When an Au-for-Ti substitution in rutile TiO2 (total magnetization 1 μB (charge 0) and 0 μB (charge -1), defect in a metastable atomic configuration at charges 0 and -1) is calculated with DD-r2SCAN (remark: one charge is never the lowest (negative U); depends on the cell's size; a lower state was found; such values missed their lab check), the PL FWHM (0 K, electron capture, initial charge 0) is 0.51 eV.
When the S–vacancy pair in diamond (C) (total spin moment of 0 μB in the 0 charge state and 1 μB in the -1 charge state) is calculated with r2SCAN meta-GGA (remark: such values missed their lab check), the PL FWHM (0 K, electron capture, initial charge 0) is 0.31 eV and the PL FWHM (0 K, hole capture, initial charge -1) is 0.31 eV.
We ran DD-r2SCAN on a P-for-O substitution in beta-Ga2O3 in C2/m, #12 (O site type: 3 × Ga at mean 1.87 Å, spin polarization 1 μB at q = +2 and 0 μB at q = +1, metastable minimum used for q = +2) (remark: one charge is never the lowest (negative U); such values missed their lab check) and found that its PL FWHM (0 K, electron capture, initial charge +2) is 0.58 eV.
We ran DD-r2SCAN on a Fe-for-B substitution in BN in F-43m, #216 (total magnetic moment 0 μB for q = +1 and 1 μB for q = 0, metastable configuration at q = 0) (remark: a lower electronic state was found; such values missed their lab check) and found that its PL FWHM (0 K, electron capture, initial charge +1) is 0.62 eV and its PL FWHM (0 K, hole capture, initial charge 0) is 0.57 eV.
We ran DD-r2SCAN on an Au-for-Al substitution in wurtzite AlN (total spin moment of 2 μB in the 0 charge state and 1 μB in the -1 charge state) (remark: such values missed their lab check) and found that its PL FWHM (0 K, electron capture, initial charge 0) is 0.43 eV and its PL FWHM (0 K, hole capture, initial charge -1) is 0.41 eV.
We ran HISS on a complex of a S-for-O substitution and a vacant O site in B4 ZnO (total spin moment of 1 μB in the +1 charge state and 0 μB in the 0 charge state) (remark: one charge is never the lowest (negative U); such values missed their lab check) and found that its PL FWHM (0 K, hole capture, initial charge 0) is 0.41 eV.
When a complex of a vanadium-for-Si substitution and a vacant C site in 4H-SiC (at h-C and h-Si lattice sites, total magnetization 2 μB for q = +1 and 1 μB for q = 0) is calculated with HSE06 hybrid DFT (remark: the spin is unsure; such values missed their lab check), the PL FWHM (0 K, hole capture, initial charge 0) is 0.39 eV.
We ran DD-r2SCAN on a complex of an As-for-N substitution and a vacant N site in wurtzite GaN in P63mc, #186 (total magnetic moment 0 μB for q = +3 and 1 μB for q = +2, metastable configuration at q = +2) (remark: one charge is never the lowest (negative U); such values missed their lab check) and found that its PL FWHM (0 K, electron capture, initial charge +3) is 0.39 eV.
We ran DD-r2SCAN on a C-for-O substitution in monoclinic ZrO2 in P21/c, #14 (O site type: 3 × Zr at mean 2.09 Å, spin polarization 1 μB at q = +1 and 0 μB at q = 0, metastable minimum used for q = 0) (remark: one charge is never the lowest (negative U); the host also self-traps holes; such values missed their lab check) and found that its PL FWHM (0 K, hole capture, initial charge 0) is 0.58 eV.
We ran r2SCAN meta-GGA on As on O's site in alpha-Al2O3 in R-3c (net spin 0 μB at charge +5 and 1 μB at charge +4) (remark: it has rearranged away from the named sites; an unsure charge correction; such values missed their lab check) and found that its PL FWHM (0 K, electron capture, initial charge +5) is 0.68 eV.
When a complex of a vacant O site and an interstitial H atom in ordered Hf0.5Zr0.5O2 in Pc, #7 (O site, 1 Hf + 2 Zr neighbours at a mean 2.11 Å, net moment 0 μB at charge +1 and 1 μB at charge 0) is calculated with r2SCAN meta-GGA (remark: one charge is never the lowest (negative U); the host also self-traps holes; such values missed their lab check), the PL FWHM (0 K, hole capture, initial charge 0) is 0.51 eV.
We ran HISS on a complex of In at a substitutional site and In at a substitutional site in diamond cubic Si in Fd-3m, #227 (total spin moment of 0 μB in the 0 charge state and 1 μB in the -1 charge state) (remark: such values missed their lab check) and found that its PL FWHM (0 K, electron capture, initial charge 0) is 0.15 eV and its PL FWHM (0 K, hole capture, initial charge -1) is 0.14 eV.